Vanadium incorporated on the Nb sublattice in NbSn$_5$ (space group Pmma, no. 51) (1 in 4) was studied in r2SCAN, where its substitution energy E$_{sub}$ equals 0.54 eV.
Within r2SCAN+rVV10, Pd$_2$S$_2$SeTe (space group P1, no. 1) is found to have a density of states within about 0.4 eV of the Fermi energy of 0.202 states/eV per atom.